| formula | space group | system | theory | remark | result |
|---|---|---|---|---|---|
| monoclinic Na2CO3 | - | ε_biax = +3.6% in the (100) plane, all other strains zero | r2SCAN | doubtful | hole effective mass m_h* harmonically averaged over directions 3.186 m₀ |
| ZrSi5N8 | R-3m, #166 | - | r2SCAN | - | hole effective mass m_h* harmonically averaged over directions 0.653 m₀ |
| MgZn2O3 | Cm | +3.6% biaxial strain in the (100) plane | r2SCAN | - | hole effective mass m_h* harmonically averaged over directions 0.797 m₀; E(ε) − E(0) 18.20 meV/atom; average in-plane normal stress (+ tensile, − compressive) 6.868 GPa |
| BiAs3Se3Te3 | - | freestanding sheet | rSCAN | - | hole effective mass m_h* harmonically averaged over directions 0.365 m₀ |
| PbSi7C8 | P3m1, #156 | - | GFN1-xTB (tight binding) | - | hole effective mass m_h* harmonically averaged over directions 1.553 m₀; G_VRH 121.4 GPa; polycrystalline Young's modulus (Hill) 299.9 GPa; elastic stiffness coefficient c11 367.4 GPa; elastic stiffness coefficient c12 116.8 GPa |
| Hf2N2S | P-3m1, #164 | - | PBEsol | - | hole effective mass m_h* harmonically averaged over directions 0.398 m₀; G_VRH 88.40 GPa; polycrystalline Young's modulus (Hill) 228.1 GPa; elastic stiffness coefficient c11 311.3 GPa; elastic stiffness coefficient c12 161.8 GPa |
| AlScN2 | Cm, #8 | - | PBEsol | - | hole effective mass m_h* harmonically averaged over directions 2.961 m₀ |
| GaBS2 | P-6m2 | - | rev-vdW-DF2 | - | hole effective mass m_h* harmonically averaged over directions 0.790 m₀ |
| Tl3F2Br | P-6m2, #187 | - | PBE | - | hole effective mass m_h* harmonically averaged over directions 0.407 m₀ |
| Ga3PAs2 | P3m1, #156 | - | AM05 | - | hole effective mass m_h* harmonically averaged over directions 0.112 m₀ |
| MoS2 | - | freestanding sheet, uniaxially strained by +1% along a shortest lattice vector | PBEsol | - | hole effective mass m_h* harmonically averaged over directions 2.796 m₀ |
| Si2GeO6 | C2, #5 | (001) in-plane biaxial strain of +2.25% | PBE | doubtful | hole effective mass m_h* harmonically averaged over directions 3.284 m₀ |
| SbSeS | C2/m | - | optB88-vdW | - | hole effective mass m_h* harmonically averaged over directions 0.369 m₀ |
| Nb2TaRb3O9 | Cm, #8 | - | PBEsol | - | hole effective mass m_h* harmonically averaged over directions 1.869 m₀ |
| PbLi8O6 | R-3, #148 | at 2.5 GPa | LAK | doubtful | hole effective mass m_h* harmonically averaged over directions 1.646 m₀ |
| delafossite CuTaN2 | R-3m | +1.6% biaxial strain in the (10-10) plane, other dimensions held | GLLB-SC | - | hole effective mass m_h* harmonically averaged over directions 0.420 m₀ |